With ωB97M-V//r2SCAN+rVV10 with a CCSD(T) cluster correction, we obtain for the reaction O-Cu(acac)* + H2 → O-CuH* + Hacac (co-reactant's ligand exchange; following O-H* + Cu(acac)2 → O-Cu(acac)* + Hacac; the grafted Cu is bonded to one O of the surface) on α-cristobalite SiO₂(101) with single silanols (one OH per surface Si) at 4.9 per nm² (1.63 nm² simulation cell) (remark: r2SCAN+rVV10 missed its lab check on barriers) an activation barrier (from the adsorbed state) of 1.33 eV and a transition-state energy (relative to the separated reactants) of 1.18 eV.